crystal	symmetry	system	functional	result
Zr3GeO8	No. 12	constrained to the Sn3GeO8 lattice	DFT-PBE	average nearest-neighbor distance ⟨dNN⟩ 1.983 angstrom; ⟨dNN⟩ (Zr site, 6-fold coordination) 2.093 angstrom
ordered GaP0.5Sb0.5	No. 115	constrained to the In2PSb lattice	DFT-PBE	average nearest-neighbor distance ⟨dNN⟩ 2.688 angstrom; ⟨dNN⟩ (Ga site, 4-fold coordination) 2.730 angstrom
GaSbSe2Te	-	nanosheet, biaxially strained in plane by +1.5%	DFT-PBE	average nearest-neighbor distance ⟨dNN⟩ 2.774 angstrom; z_max − z_min of the atomic positions 6.689 angstrom; shortest center-to-vertex distance in the Sb coordination polyhedron 2.803 angstrom; distance from Sb to its farthest first-shell neighbor 3.138 angstrom
Fe2Ru3Ni3	No. 47	+2.4% strain along the [010] axis, no transverse cell relaxation	DFT-PBEsol	average nearest-neighbor distance ⟨dNN⟩ 2.542 angstrom; shortest center-to-vertex distance in the Ni coordination polyhedron 2.534 angstrom; distance from Ni to its farthest first-shell neighbor 2.613 angstrom
CuAl	Pm-3m	on the lattice of NiAl	DFT-PBE	average nearest-neighbor distance ⟨dNN⟩ 2.506 angstrom; ⟨dNN⟩ (Cu site, 8-fold coordination) 2.506 angstrom
GeSe	-	nanosheet, biaxially strained in plane by -2%	DFT-PBE	average nearest-neighbor distance ⟨dNN⟩ 2.548 angstrom; z_max − z_min of the atomic positions 2.664 angstrom; shortest center-to-vertex distance in the Se coordination polyhedron 2.548 angstrom; distance from Se to its farthest first-shell neighbor 2.651 angstrom
Sn2PtSSe5	-	nanosheet, biaxially strained in plane by +4.5%	DFT-PBEsol	average nearest-neighbor distance ⟨dNN⟩ 2.595 angstrom; z_max − z_min of the atomic positions 3.100 angstrom; shortest center-to-vertex distance in the Pt coordination polyhedron 2.462 angstrom; distance from Pt to its farthest first-shell neighbor 2.532 angstrom
ordered In0.375Ga0.625Se	-	nanosheet, biaxially strained in plane by -1%	DFT (LDA)	average nearest-neighbor distance ⟨dNN⟩ 2.461 angstrom; z_max − z_min of the atomic positions 5.304 angstrom; shortest center-to-vertex distance in the In coordination polyhedron 2.544 angstrom; distance from In to its farthest first-shell neighbor 2.697 angstrom
ordered Co2Hf0.5Zr0.5Si2	No. 12	biaxially strained by +1.5% in the (100) plane, cell otherwise fixed	DFT-PBE	average nearest-neighbor distance ⟨dNN⟩ 2.389 angstrom; shortest center-to-vertex distance in the Zr coordination polyhedron 2.928 angstrom; distance from Zr to its farthest first-shell neighbor 3.072 angstrom
CdZn5O6	No. 8	+2% strain along the [100] axis, no transverse cell relaxation	DFT-PBE	average nearest-neighbor distance ⟨dNN⟩ 2.026 angstrom; shortest center-to-vertex distance in the O coordination polyhedron 1.985 angstrom; distance from O to its farthest first-shell neighbor 2.223 angstrom
Hf4CdAlC2	No. 187	constrained to the Ti4CdAlC2 lattice	DFT-PBE	average nearest-neighbor distance ⟨dNN⟩ 2.357 angstrom; ⟨dNN⟩ (Hf site, 3-fold coordination) 2.182 angstrom
Sb2B3N5	R3m	+2% uniaxial strain along [0001], other dimensions held	DFT-PBEsol	average nearest-neighbor distance ⟨dNN⟩ 1.727 angstrom; shortest center-to-vertex distance in the B coordination polyhedron 1.507 angstrom; distance from B to its farthest first-shell neighbor 1.716 angstrom
Zr2TiNbC2Si2	No. 25	biaxially strained by +1.6% in the (010) plane, cell otherwise fixed	DFT-r2SCAN	average nearest-neighbor distance ⟨dNN⟩ 2.305 angstrom; shortest center-to-vertex distance in the C coordination polyhedron 2.157 angstrom; distance from C to its farthest first-shell neighbor 2.419 angstrom
TeMoO6	-	sheet	DFT (LDA)	average nearest-neighbor distance ⟨dNN⟩ 1.816 angstrom; z_max − z_min of the atomic positions 6.332 angstrom; lattice parameter a 3.727 angstrom; unit-cell parameter b 3.767 angstrom; ⟨dNN⟩ (Te site, 5-fold coordination) 1.923 angstrom
MgSc2HfO6	P-3m1	on the lattice of MgAl2HfO6	DFT-r2SCAN	average nearest-neighbor distance ⟨dNN⟩ 1.949 angstrom; mean first-shell distance at the Sc site 1.833 angstrom
VN	No. 187	constrained to the NbN lattice	DFT-PBE	average nearest-neighbor distance ⟨dNN⟩ 2.236 angstrom; ⟨dNN⟩ (V site, 6-fold coordination) 2.236 angstrom